{"compound": "Hf2TiC3", "space_group": "P-3m1", "method": "DFT (r2SCAN)", "lattice parameter a [angstrom]": 3.216, "c [angstrom]": 7.843}